First-principles data

Crystal  Space group  Theory  Width of the hyperbolic range of photon energy [eV]  Chroma C*  Lightness L*  Redness a*  Yellowness b*  Least plasma energy over polarisations [eV]
Pd3PtAl4  I4/mmm  r²SCAN  0.00  35  72  31  15  7.64